Task: estimate the r2SCAN+SOC result for Cs3RbMg2Cl8 (space group P-3m1).
Answer: bandgap (r2SCAN, SOC included) 5.63 eV

Task: estimate the r²SCAN result for CsZrBS4 (space group P2_1/m).
Answer: average atomic basin volume of cesium from Bader analysis 37.3 Å³, average atomic basin volume of zirconium from Bader analysis 12.8 Å³, average atomic basin volume of boron from Bader analysis 3.7 Å³ and average atomic basin volume of sulfur from Bader analysis 27.4 Å³

Q: What does r2SCAN+rVV10 give for NaCeBr4 (space group C2/m)?
A: The electron effective mass m* (in-plane) is 17 m0, the electron density-of-states effective mass is 18 m0, the 300 K effective density of conduction-band states N_C is 2e+21 cm^-3, the energy distance to the next-lowest conduction band with the same spin orientation is 0.04 eV, the spin splitting between the conduction band edges is 0.79 eV and the density of states effective mass of holes is 22 m0.

Q: What does r²SCAN give for La3Ir2Cu2Ge4 (space group Immm)?
A: The reflectivity at 450 nm is 42 %, the reflectivity at 550 nm is 45 %, the reflectivity at 633 nm is 47 % and the reflectivity at 650 nm is 47 %.

Task: estimate the r²SCAN result for ordered Sr0.5Ca0.5Cu5 (space group Pmmm).
Answer: abs. cross section per particle volume (small sphere in water, 400–700 nm) 27 μm²/μm³ and abs. cross section per particle volume (small sphere in water, 700–1350 nm) 3.4 μm²/μm³

Q: What does r2SCAN+rVV10 give for Tl5PuSe4 (space group C2/m)?
A: The minimum Pu–Se interatomic distance is 2.91 Å and the minimum Tl–Se interatomic distance is 2.93 Å.

Task: estimate the r²SCAN result for CaLaNi4Si2 (space group P-6m2).
Answer: mean atomic volume 17.1 Å3/atom

Task: estimate the r²SCAN result for PtAuZn (space group Amm2).
Answer: abs. cross section per particle volume (small sphere in water, 400–700 nm) 18 μm²/μm³ and abs. cross section per particle volume (small sphere in water, 700–1350 nm) 4.3 μm²/μm³

Task: estimate the r2SCAN+rVV10 result for MgGa2Te2Se2 (space group P1).
Answer: electron band mass 0.26 m0

Q: What does r2SCAN+rVV10 give for AcHIBr (space group R3m)?
A: The energy above the convex hull is 0.0 meV per atom, the cohesive energy is 3.97 eV atom⁻¹, the mass per unit volume is 5.98 g/cm3 and the DFT+SOC formation energy is -1.681 eV atom⁻¹.

Q: What does r²SCAN give for Na2Sc2TcO6 (space group C2/m)?
A: The average atomic basin volume of sodium from Bader analysis is 8.4 Å³, the average atomic basin volume of scandium from Bader analysis is 8.3 Å³, the average atomic basin volume of technetium from Bader analysis is 11.1 Å³ and the average atomic basin volume of oxygen from Bader analysis is 15.5 Å³.

Task: estimate the r2SCAN+U result for K3LiCr2Cl9 (space group P-3m1).
Answer: N_V (300 K) 1.5e+20 cm^-3, energy offset ΔE to the next same-spin valence band 1.47 eV and magnitude of the VBM offset between spin channels 1.84 eV